Calculated properties

1. Ca₃GeSe₄ in P4/mmm, tetragonal: TASK orientationally averaged effective hole mass (harmonic average) 0.159 m0
2. CsSbTe2 in R3m, +3.6% shear strain between [0001] and [11-20]: GGA-PBEsol me* 0.14 m0
3. ordered PbCdS₁.₅Te₀.₅ in P4mm, tetragonal: HLE17 orientationally averaged effective hole mass (harmonic average) 0.187 m0
4. dolomite CaMgC2O6 in R-3, -0.8% uniaxial strain along [11-20]: HSE me* 1.54 m0
5. TiCl₃, freestanding sheet: WC work function 5.05 eV
6. In₄SiC₄ in P6₃mc, hexagonal: GGA-PBEsol ΔEf 0.88 eV atom⁻¹
7. MgSn₂PbTe₄ in P2/m, monoclinic: BEEF-vdW computed smallest direct gap 0.596 eV
8. C₁₀H₈N₆ in P2₁, monoclinic, at 0.5 GPa: HISS computed bandgap 5.17 eV
9. Sr₂AgZn₂Sb₃ in P6₃/mmc, hexagonal, at 0.5 GPa: PET-OMat-S (machine-learned potential) mean atomic volume 28.3 A^3/atom
10. Li₂HgBr₄ in I-4, tetragonal: GGA-PBEsol ΔE relative to the I-42m configuration 0.403 meV/atom
11. V6Ga2C in I4/mmm: WC (remark: doubtful: it includes the strain energy of another functional's geometry) ΔEf -0.31 eV atom⁻¹
12. TiCr₂NbO₈ in C222, orthorhombic: r²SCAN computed bandgap 0.00 eV